Simulation summary

When Sr3Ca5 (I4/mmm, tetragonal) is calculated with DFT (PBE), the energy of formation is 0.02 eV/atom.

When In4N3Sb (Pmm2, orthorhombic) is calculated with PET-MAD-S 1.6 (machine-learned potential), the energy of formation is 0.06 eV/atom.

When a 2D form of Bi3Sb3Se3Te5S is calculated with DFT (PBEsol), the energy of formation is -0.22 eV/atom.

When Zr2NbCN2 (Imm2, orthorhombic) is calculated with DFT-LDA (remark: doubtful: it includes the strain energy of another functional's geometry), the energy of formation is -1.56 eV/atom.